First-principles data

## C13H12CuN2O8 (P-1)
HSE06 hybrid DFT results
max. abs. magnetic moment per Cu atom (within atomic spheres): 0.73 Bohr magnetons

## K2Cu2PaS4 (C2/m)
HSE06 hybrid DFT results
max. abs. magnetic moment per Pa atom (within atomic spheres): 0.91 Bohr magnetons

## CsCu2GeF8 (No. 12)
HSE06 hybrid DFT results
max. abs. magnetic moment per Cu atom (within atomic spheres): 0.42 Bohr magnetons

## BiMnRuO6 (No. 102)
HSE06 hybrid DFT results
max. abs. magnetic moment per Mn atom (within atomic spheres): 3.35 Bohr magnetons
max. abs. magnetic moment per Ru atom (within atomic spheres): 1.17 Bohr magnetons